Calculated properties

When nitrogen on the oxygen site near the interface of a-Al2O3 on a-InGa3Zn2O8 (2.5 Å from interface 1 in a-InGa3Zn2O8, coordinated by 2 Ga and 2 Zn) is calculated with HISS (remark: one site in one model; a metastable level in HSE06; the glass itself may hold the carrier; includes a wider rearrangement of the stack; not converged with the cell's size; an unsure charge correction; the same calculation in HSE06 missed its lab check), the (+5/+4) charge transition level above the a-InGa3Zn2O8 VBM is 3.04 eV, the (+4/+3) charge transition level above the a-InGa3Zn2O8 VBM is 3.19 eV and the (+2/+1) charge transition level above the a-InGa3Zn2O8 VBM is 2.97 eV.
We ran TASK on interstitial O near the interface of amorphous HfO2 on amorphous InGa3Zn2O8 (2.5 Å into the amorphous HfO2 from interface 1, bonded to 2 Hf + 1 O at charge +2, bonded to 3 Hf + 1 Zn at charge -2) (remark: one site in one model; one charge is only metastable; the glass itself may hold the carrier; the defect moves or rebonds away from this site; its depth differs with its charge; the same calculation in HSE06 missed its lab check) and found that its (+2/0) charge transition level above the a-InGa3Zn2O8 VBM is 0.37 eV.